DFT results

With MACE-MPA-0 (machine-learned potential), we obtain for VPd (Pmma) a lowest zone-center optical phonon frequency (negative if imaginary) of 66.69 1/cm.
With r2SCAN meta-GGA, we obtain for zinc aluminum selenide (I-42m) (+2% equibiaxial strain in (110)) a lowest zone-center optical phonon frequency (negative if imaginary) of 91.74 1/cm.
With r2SCAN meta-GGA, we obtain for V2Al (I4/mmm) a lowest zone-center optical phonon frequency (negative if imaginary) of 275.6 1/cm.
With DFT-LDA, we obtain for Pb3SnO (Pm-3m) a lowest zone-center optical phonon frequency (negative if imaginary) of 34.50 1/cm.
With DFT (PBEsol), we obtain for ZnYSn2 (I4/mmm) a lowest zone-center optical phonon frequency (negative if imaginary) of 39.77 1/cm, a phonon contribution to the basal-plane electrical resistivity at room temperature of 12.87 μΩ·cm, a phonon-limited electrical resistivity ρ_c at room temperature of 17.04 μΩ·cm, a λ_ep of 0.385 and an electron mean free path at room temperature of 10.44 nm.
With PET-OMat-S (machine-learned potential), we obtain for Ti6PdAs2 (P-62m) a lowest zone-center optical phonon frequency (negative if imaginary) of 105.1 1/cm.
Calculations on chalcopyrite magnesium germanium diphosphide with PBEsol+D3(BJ) yield a lowest zone-center optical phonon frequency (negative if imaginary) of 92.16 1/cm.
With r2SCAN meta-GGA, we obtain for TiRh4 (I4/mmm) (constrained to the CrRh4 lattice) a lowest zone-center optical phonon frequency (negative if imaginary) of 87.54 1/cm.
Calculations on Ra2AuInO4 (P4/mmm) (biaxially strained by +1.5% in the (110) plane, cell otherwise fixed) with r2SCAN meta-GGA yield a lowest zone-center optical phonon frequency (negative if imaginary) of 53.56 1/cm.
Calculations on LaAlIn2O6 (R-3) with SevenNet-l3i5 (machine-learned potential) yield a lowest zone-center optical phonon frequency (negative if imaginary) of 97.01 1/cm.
Calculations on BeHg2ZnTe4 (R3m) (-1.2% biaxial strain in the (10-10) plane) with r2SCAN meta-GGA yield a lowest zone-center optical phonon frequency (negative if imaginary) of 15.08 1/cm.
With r2SCAN meta-GGA, we obtain for In4Al2PSb5 (P3m1) (biaxially strained by +3% in the (0001) plane, cell otherwise fixed) a lowest zone-center optical phonon frequency (negative if imaginary) of 26.14 1/cm.